DFT results

Calculations on an O atom (in C6H14O2Ti; bonded to C and Ti, and to Hf of the surface) of the adsorbed product of the step O-H* + O-Ti(OiPr)3* → (O)2Ti(OiPr)2* + iPrOH (earlier: Ti(OiPr)4 binds at O-H and loses OiPr as iPrOH) on hydroxylated m-HfO₂(1̄11) with terminal and bridging OH coverages of 2.3 and 2.3 nm⁻² (coverage 0.76 per nm²) with r2SCAN on r2SCAN+rVV10 geometries (remark: the product may have lower forms) yield a Bader charge of O (ground state) of -1.21 e, a Bader charge of O (with the core hole, counting its charge) of -0.74 e and an adsorbate's gain of Bader electrons with the core hole (which overstates the charge transfer) of 0.27.